Computed values

Within r²SCAN, substitutional Ta on the Mo site at the (112)[1-10] symmetric tilt grain boundary of C11b MoSi2 (solute coverage 4.89 atoms/nm²) is found to have a minimum Ta–Si separation of 2.61 Å, a Bader charge on the tantalum solute of 1.02 e and a Δδ_n (normal expansion, relative to clean GB) of 0.10 Å.